DFT results

compound, case, theory, remark, result
otherwise clean GaN(10-10) under −1.5% in-plane strain, "reaction CH3* + H* → CH4(g) (recombinative desorption) at two bonded surface atoms (Ga-CH3 and N-H), 1.28 nm² cell", r²SCAN+rVV10, -, net Bader charge of the reacting Ga atom at the saddle point 1.66 e; net Bader charge of the reacting N atom at the saddle point -1.62 e; net Bader charge of the reacting H atom at the saddle point 0.35 e; net Bader charge of the reacting C atom at the saddle point -0.47 e
clean (110) surface of GaP, "etch step *GaCl + HCl(g) → *GaCl-Cl + H (on 1 P), where Cl is shared with Ga (HCl splitting its H-Cl bond; once the site has reacted with 1 HCl), 1.25 nm² cell", r²SCAN+rVV10, the saddle covers only a later part of the step, Bader charge of the reacting Ga at the TS 1.25 e; Bader charge of the reacting P at the TS -0.08 e; Bader charge of the reacting Cl at the TS -0.65 e; Bader charge of the reacting H at the TS -0.47 e
adsorbate-free GaAs(110), "reaction NH3 → NH2* + H* (dissociative adsorption), 1.35 nm² cell", r²SCAN+rVV10, -, net Bader charge of the reacting Ga atom at the saddle point 1.01 e; net Bader charge of the reacting As atom at the saddle point -0.54 e; net Bader charge of the reacting N atom at the saddle point -1.25 e; net Bader charge of the reacting H atom at the saddle point 0.09 e
otherwise uncovered (110) surface of GaSb, "reaction SH* → S* + H* (decomposition of an adsorbed fragment; the group's H moves to a surface Sb atom that is three or more bonds from its site, and its S atom bonds to a surface Sb atom that is bonded to its site) at two bonded surface atoms (Ga-SH and Sb-H), 1.58 nm² cell", r²SCAN+rVV10, -, net Bader charge of the reacting Ga atom at the saddle point 0.65 e; net Bader charge of the reacting S atom at the saddle point -0.87 e; net Bader charge of the reacting H atom at the saddle point -0.22 e